Simulation summary

CaBi2O4(110) surface (Fdd2), 8.2 Å thick layer / HSE12s / theoretical band-gap energy 2.63 eV